[rev-vdW-DF2] Ag4Bi3SbO4S4 in I4mm (remark: doubtful: the cell and its end members may not have kept one structure): ΔE_mix vs. P4/nmm AgBiOS and P4/nmm AgSbOS = -5.979 meV/atom
[HSE06+D3] Ag2BiSbO2S2 in #74 (remark: doubtful: the cell and its end members may not have kept one structure): ΔE_mix vs. P4/nmm AgBiOS and P4/nmm AgSbOS = -15.10 meV/atom